Calculations on Mg₂BeB₃CN (P3m1) with r2SCAN yield a ρ_calc of 2.92 g/cc, a ΔE vs. competing phases of 142 meV/atom, a cohesion energy of 5.15 eV atom⁻¹ and a density of states at the Fermi energy of 0.10 per eV per atom.
With r2SCAN, we obtain for LaTh2H6 (I4/mmm) a ρ_calc of 7.97 g/cc, a ΔE vs. competing phases of 1 meV/atom, a cohesion energy of 3.95 eV atom⁻¹ and a density of states at the Fermi energy of 0.20 per eV per atom.
Calculations on Ti₃N₇ (I4/mmm) with r2SCAN yield a ρ_calc of 3.45 g/cc, a cohesion energy of 5.81 eV atom⁻¹ and a density of states at the Fermi energy of 0.404 per eV per atom.
With r2SCAN, we obtain for MgRhAl4 (Pmma) a ρ_calc of 3.81 g/cc, a ΔE vs. competing phases of 17 meV/atom, a cohesion energy of 4.05 eV atom⁻¹ and a density of states at the Fermi energy of 0.24 per eV per atom.
With r2SCAN, we obtain for TlSe-type thallium indium disulfide a ρ_calc of 6.09 g/cc, a ΔE vs. competing phases of 18 meV/atom and a cohesion energy of 3.28 eV atom⁻¹.
Calculations on RbTeO3 (Cc) with r2SCAN yield a ρ_calc of 4.78 g/cc and a cohesion energy of 3.68 eV atom⁻¹.
Calculations on vanadyl phosphate (VO(PO₄)) (C2) with r2SCAN+U yield a ρ_calc of 3.38 g/cc and a ΔE vs. competing phases of 22 meV/atom.
With r2SCAN+U, we obtain for Li2VO3 (C2/m) a ρ_calc of 3.66 g/cc and a ΔE vs. competing phases of 30 meV/atom.
Calculations on Ir₄BeSi₂ (P4/mmm) with r2SCAN yield a ρ_calc of 15.20 g/cc, a cohesion energy of 6.67 eV atom⁻¹ and a density of states at the Fermi energy of 0.242 per eV per atom.
Calculations on Hf₃TiAl₃ (P6mm) with r2SCAN yield a ρ_calc of 8.61 g/cc, a ΔE vs. competing phases of -4 meV/atom, a cohesion energy of 5.39 eV atom⁻¹ and a density of states at the Fermi energy of 0.38 per eV per atom.
Calculations on PdHg (P6₃/mmc) with r2SCAN yield a ρ_calc of 12.39 g/cc, a cohesion energy of 2.33 eV atom⁻¹ and a density of states at the Fermi energy of 0.309 per eV per atom. Experimentally, PdHg (potarite, tetragonal, P4/mmm) has a density of 15.09 g/cm³ (from X-ray cell).
Calculations on AgAu₄I₄Cl (I2₁2₁2₁) with r2SCAN yield a ρ_calc of 6.33 g/cc, a ΔE vs. competing phases of 35 meV/atom and a cohesion energy of 2.45 eV atom⁻¹.
With r2SCAN, we obtain for TlBiTi₂O₆ (R3m) a ρ_calc of 7.73 g/cc, a ΔE vs. competing phases of 93 meV/atom and a cohesion energy of 5.43 eV atom⁻¹.
With r2SCAN+D4, we obtain for Cu₆AsSe (P4mm) a ρ_calc of 7.56 g/cc, a ΔE vs. competing phases of 112 meV/atom and a density of states at the Fermi energy of 0.43 per eV per atom.
With r2SCAN, we obtain for MnPd2 (Pnma) a ρ_calc of 9.95 g/cc, a cohesion energy of 4.26 eV atom⁻¹ and a density of states at the Fermi energy of 0.201 per eV per atom.
Calculations on Mn2Co3Si2 (Immm) with r2SCAN yield a ρ_calc of 6.77 g/cc, a ΔE vs. competing phases of 220 meV/atom, a cohesion energy of 4.53 eV atom⁻¹ and a density of states at the Fermi energy of 0.57 per eV per atom.